Calculated properties

melt-quenched amorphous Bi$_{2}$O$_{3}$–Ga$_{2}$O$_{3}$–TiO$_{2}$–TeO$_{2}$ (30.1 mol% Bi$_{2}$O$_{3}$, 20.3 mol% Ga$_{2}$O$_{3}$, 24.1 mol% TiO$_{2}$, 25.6 mol% TeO$_{2}$) / r2SCAN meta-GGA (remark: a learned potential made the glass) / ε$_{s}$ 22.383
melt-quenched amorphous B$_{55}$C$_{33}$N$_{12}$ (at.%, density 3.109 g/cm³) / r2SCAN meta-GGA (remark: a learned potential made the glass) / ε$_{s}$ 14.926
melt-quenched amorphous Sb$_{24}$Te$_{26}$Se$_{22}$S$_{28}$ (at.%) / r2SCAN meta-GGA / ε$_{s}$ 21.866
amorphous Bi69Te31 oxide / r2SCAN meta-GGA (remark: a learned potential made the glass) / ε$_{s}$ 28.864
melt-quenched amorphous Bi$_{2}$O$_{3}$–Al$_{2}$O$_{3}$–Nb$_{2}$O$_{5}$ (58 mol% Bi$_{2}$O$_{3}$, 34 mol% Al$_{2}$O$_{3}$, 8 mol% Nb$_{2}$O$_{5}$) / r2SCAN meta-GGA (remark: a learned potential made the glass) / ε$_{s}$ 21.583
melt-quenched amorphous As$_{39}$Te$_{61}$ (at.%) / r2SCAN meta-GGA / ε$_{s}$ 22.629
melt-quenched amorphous Sb$_{18}$Te$_{19}$Se$_{27}$S$_{36}$ (at.%) / r2SCAN meta-GGA / ε$_{s}$ 13.400
melt-quenched amorphous Ta$_{2}$O$_{5}$–Bi$_{2}$O$_{3}$ (70 mol% Ta$_{2}$O$_{5}$, 30 mol% Bi$_{2}$O$_{3}$) / r2SCAN meta-GGA (remark: a learned potential made the glass) / ε$_{s}$ 26.923
amorphous Nb57Bi33Ti10 oxide / r2SCAN meta-GGA (remark: a learned potential made the glass) / ε$_{s}$ 28.765
melt-quenched amorphous Sb$_{37}$Se$_{63}$ (at.%) / r2SCAN meta-GGA / ε$_{s}$ 24.550
melt-quenched amorphous Ga$_{24}$Sb$_{12}$Se$_{64}$ (at.%) / r2SCAN meta-GGA / ε$_{s}$ 16.741
amorphous Sb28Se52S20 / r2SCAN meta-GGA / ε$_{s}$ 14.801
melt-quenched amorphous As$_{16}$Te$_{58}$Se$_{26}$ (at.%) / r2SCAN meta-GGA / ε$_{s}$ 24.454
melt-quenched amorphous In$_{20}$Ge$_{37}$Se$_{43}$ (at.%) / r2SCAN meta-GGA (remark: a learned potential made the glass) / ε$_{s}$ 23.748
melt-quenched amorphous As$_{16}$Te$_{31}$Se$_{53}$ (at.%) / r2SCAN meta-GGA / ε$_{s}$ 14.297
melt-quenched amorphous As$_{10}$Te$_{28}$Se$_{62}$ (at.%) / r2SCAN meta-GGA / ε$_{s}$ 12.563
melt-quenched amorphous Ga$_{29}$Se$_{71}$ (at.%) / r2SCAN meta-GGA / ε$_{s}$ 11.696
melt-quenched amorphous Ta$_{2}$O$_{5}$–ZrO$_{2}$–Bi$_{2}$O$_{3}$–Ga$_{2}$O$_{3}$ (33.9 mol% Ta$_{2}$O$_{5}$, 42.5 mol% ZrO$_{2}$, 18.9 mol% Bi$_{2}$O$_{3}$, 4.7 mol% Ga$_{2}$O$_{3}$) / r2SCAN meta-GGA (remark: a learned potential made the glass) / ε$_{s}$ 23.115
melt-quenched amorphous As$_{18}$P$_{9}$Te$_{21}$Se$_{52}$ (at.%) / r2SCAN meta-GGA (remark: a learned potential made the glass) / ε$_{s}$ 13.018
melt-quenched amorphous As$_{8}$Te$_{36}$Se$_{56}$ (at.%) / r2SCAN meta-GGA / ε$_{s}$ 15.807
melt-quenched amorphous Sb$_{31}$Se$_{69}$ (at.%) / r2SCAN meta-GGA / ε$_{s}$ 18.365
melt-quenched amorphous Ga$_{12}$Se$_{53}$S$_{35}$ (at.%) / r2SCAN meta-GGA / ε$_{s}$ 8.067
melt-quenched amorphous Bi$_{2}$O$_{3}$–Ta$_{2}$O$_{5}$–PbO (41 mol% Bi$_{2}$O$_{3}$, 29.9 mol% Ta$_{2}$O$_{5}$, 29.1 mol% PbO) / r2SCAN meta-GGA (remark: a learned potential made the glass) / ε$_{s}$ 27.534